association complex formed by InH₂F and AlH₃ in the gas phase before they exchange ligands to yield InH₃ and AlH₂F, multiplicity = 1 | ωB97X-D3(BJ) | r(Al–F) for the bond made in the reaction 3.80 Å | Al-F MBO (bond formed on reaction) 0.00
intermediate in the gas-phase formation of Zr(CH₃)₃F and Al(CH₃)₂F from Zr(CH₃)₂F₂ and Al(CH₃)₃ via ligand exchange, singlet state, after bond formation but before bond cleavage | ωB97X-D3(BJ) | r(Al–F) for the bond made in the reaction 1.81 Å | Al-F MBO (bond formed on reaction) 0.61
product adduct in the gas-phase ligand-exchange reaction of WO(CH₃)₂F₂ with Al(CH₃)₃ to give WO(CH₃)₃F and Al(CH₃)₂F, multiplicity = 1 | ωB97X-V | r(Al–F) for the bond made in the reaction 1.79 Å | Al-F MBO (bond formed on reaction) 0.67
product complex of the gas-phase ligand exchange Al(CH3)F2 + Al(CH3)3 → Al(CH3)2F + Al(CH3)2F, multiplicity = 1 | ωB97X-D3(BJ) | r(Al–F) for the bond made in the reaction 1.84 Å | Al-F MBO (bond formed on reaction) 0.56